DFT results

Within r²SCAN, Sr2Co2Si2C [C2/m] is found to have a net moment of 0.0 μB per atom. VPd14Ga [P4/mmm] was studied in r²SCAN, where its net moment equals 0.1 μB per atom. Within r²SCAN+U, KLiNp2Cl8 [P-1] is found to have a net moment of 0.7 μB per atom. La3RhGa [C2/m] was studied in r²SCAN, where its net moment equals 0.0 μB per atom. Sc4Co3Ir [Pmmm] was studied in r²SCAN, where its net moment equals 0.0 μB per atom. LiMn2Cr3O8 [R3m] was studied in r²SCAN+U, where its net moment equals 0.5 μB per atom. Within r²SCAN, La6Co2Sn [Immm] is found to have a net moment of 0.0 μB per atom. Within r²SCAN+U, BiNiO3 [R3] is found to have a net moment of 0.2 μB per atom. Ce2UPu3N6 [C2/m] was studied in r²SCAN, where its net moment equals 0.1 μB per atom. ScMnRuAl [F-43m] was studied in r²SCAN, where its net moment equals 0.0 μB per atom. Zr2Fe3Al [P63/mmc] was studied in r²SCAN, where its net moment equals 0.0 μB per atom. PuAmO3 [Pnma] was studied in r²SCAN+U, where its net moment equals 2.2 μB per atom. Within r²SCAN+U, NiAsO4·H2O [C2/c] is found to have a net moment of 0.0 μB per atom. CaRhSbO6 [P-31c] was studied in r²SCAN, where its net moment equals 0.2 μB per atom. Ag3MoI2Cl6 [C2/m] was studied in r²SCAN+U+rVV10, where its net moment equals 0.1 μB per atom. Li2Mn2CrO6 [P21] was studied in r²SCAN+U, where its net moment equals 0.0 μB per atom.